HSE06 hybrid DFT gives monoclinic Ge2I6Mn [C2/m] (keeping the MgGe2I6 lattice) a net moment of 0.56 μB/atom.